Simulation summary

BaLaSb2Te6 (P2_1/c, #14) by r2SCAN+rVV10 -> abs(CQ) for La 16.7 MHz, La NQR frequency ν_NQR (highest line) 3.38 MHz
NaCo5S8 (C2/m, #12) by r²SCAN -> principal EFG component Vzz at the Na site -0.73 ×10²¹ V/m², asymmetry parameter of the electric field gradient at Na 0.57, abs(CQ) for Na 1.84 MHz, Na NQR frequency ν_NQR (highest line) 0.969 MHz